At the HSE06 ΔSCF on r2SCAN+rVV10 geometries level, an N atom (in a molecule with no bond to the surface; bonded to 2 C and Sn; accepting an H bond from N; one of 4 alike) of intact adsorbed Sn(NMe2)4 on (0001) face of beta-Si$_3$N$_4$ bearing 6.0 NH$_2$ and 6.0 NH species per square nanometre (coverage 0.67 per nm²) (remark: its lab check passed, but had no case like this) shows a N 1s core-level binding energy (CLBE, from the surface's pre-adsorption vacuum level, aligned to one measured peak) of 402.97 eV and a N 1s core-level shift with respect to the substrate line of 2.54 eV. At the PBEsol ΔSCF on r2SCAN+rVV10 geometries level, an N atom (bonded to 2 H and N, and to Hf of the surface; donating an H bond to F; one of 2 alike) of intact adsorbed N2H4 on HfO$_2$(001) (monoclinic, fluorinated, bridging F: 7.6 nm⁻²) (coverage 0.95 per nm²) (remark: its lab check passed, but had no case like this; one of several forms of this termination; the surface is metastable, as it has a lower form) shows a N 1s core-level binding energy (CLBE, from the surface's pre-adsorption vacuum level, aligned to one measured peak) of 407.07 eV. At the PBEsol ΔSCF on r2SCAN+rVV10 geometries level, an N atom (in H3N2; bonded to 2 H and N, and to Cu of the surface) of the adsorbed product of the step N2H4 → NHNH2* + H* (N2H4 dissociates at a bond to H) on adsorbate-free Cu(110) (coverage 0.93 per nm²) (remark: the product may have lower forms) shows a N 1s core-level binding energy (CLBE, Fermi-level reference, aligned to one measured peak) of 400.33 eV. According to HSE06 ΔSCF on r2SCAN+rVV10 geometries, an N atom (in C8H23N2Si; bonded to 2 C and Si, and to Ga of the surface) of reacted SiH2(NEt2)2 (turned into C8H23N2Si (with H from the slab, on Ga and O)) on amorphous InGaZnO$_4$ with a surface OH density of 6.9 nm⁻² (coverage 0.43 per nm²) (remark: its lab check passed, but had no case like this; one small patch, and a learned potential made the glass; the surface is metastable, as it has a lower form; other products may be lower) has a N 1s core-level binding energy (CLBE, from the surface's pre-adsorption vacuum level, aligned to one measured peak) of 403.80 eV. At the PBEsol ΔSCF on r2SCAN+rVV10 geometries level, an N atom (in C4H12N2Sn; bonded to 2 C and Sn, and to Al of the surface) of reacted Sn(NMe2)4 (split into C4H12N2Sn (on Al and N), C2H6N (on Al and N) and C2H6N (on Al)) on clean AlN(10$\bar{1}$0) (coverage 0.59 per nm²) (remark: its lab check passed, but had no case like this; other products may be lower) shows a N 1s core-level binding energy (CLBE, from the surface's pre-adsorption vacuum level, aligned to one measured peak) of 402.99 eV and a N 1s core-level shift with respect to the substrate line of 1.63 eV. According to RPBE ΔSCF on r2SCAN+rVV10 geometries, an N atom (bonded to 3 Si, and to Ta of the surface) of intact adsorbed trisilylamine on clean c-TaN(100) with a distorted structure (coverage 0.65 per nm²) (remark: its lab check passed, but had no case like this; the thin slab distorts; the surface is metastable, as it has a lower form; the slab is probably too thin, so it may be 0.4 eV off; at best metastable, as a reacted form is lower; a bond of the surface opens) has a N 1s core-level binding energy (CLBE, Fermi-level reference, aligned to one measured peak) of 398.47 eV and a N 1s core-level shift with respect to the substrate line of 0.02 eV. At the r2SCAN ΔSCF on r2SCAN+rVV10 geometries level, an N atom (in H5N2Si; bonded to H, N and Si) of the adsorbed product of the step O-SiH3* + N2H4 → O-SiH2(NHNH2)* + H2 (earlier: SiH3(NiPr2) binds at O-H and loses NiPr2 as HNiPr2) on hydroxylated α-cristobalite SiO$_2$(101) (single silanols, 4.9 OH/nm²) (coverage 0.61 per nm²) (remark: its lab check passed, but had no case like this; the product may have lower forms) shows a N 1s core-level binding energy (CLBE, from the surface's pre-adsorption vacuum level, aligned to one measured peak) of 405.33 eV. According to HSE06 ΔSCF on r2SCAN+rVV10 geometries, an N atom (in C2H6N; bonded to 2 C, and to Ga of the surface) of reacted SiH(NMe2)3 (split into C4H13N2Si (on Ga and N) and C2H6N (on Ga)) on clean GaN(10$\bar{1}$0) (coverage 1.01 per nm²) (remark: its lab check passed, but had no case like this; other products may be lower) has a N 1s core-level binding energy (CLBE, from the surface's pre-adsorption vacuum level, aligned to one measured peak) of 402.59 eV and a N 1s core-level shift with respect to the substrate line of 0.80 eV. According to PBEsol ΔSCF on r2SCAN+rVV10 geometries, an N atom (in a molecule with no bond to the surface; bonded to 3 Si) of intact adsorbed trisilylamine on amorphous Al2O3 with 7.2 OH per nm² (coverage 0.90 per nm²) (remark: its lab check passed, but had no case like this; one small patch, and a learned potential made the glass; the surface is metastable, as it has a lower form) has a N 1s core-level binding energy (CLBE, from the surface's pre-adsorption vacuum level, aligned to one measured peak) of 402.68 eV. At the HSE06 ΔSCF on r2SCAN+rVV10 geometries level, an N atom (bonded to H, C and Si, and to Zr of the surface; donating an H bond to O) of intact adsorbed SiH2(NHtBu)2 on bare monoclinic ZrO2(-111) (coverage 0.75 per nm²) (remark: its lab check passed, but had no case like this) shows a N 1s core-level binding energy (CLBE, from the surface's pre-adsorption vacuum level, aligned to one measured peak) of 403.22 eV.